First-principles data

Compound & Symmetry & Case & Theory & Volume [Å³/atom] \\
\hline
Ni$_2$Ge & P6$_3$/mmc, No. 194 & +1% biaxial strain in the (0001) plane & BLYP & 12.9 \\